DFT results

* migration of Nb atoms through the bulk copper lattice: RPBE (remark: the same calculation in r2SCAN missed its lab check) migration energy of the Nb–vacancy pair on Cu sites 0.63 eV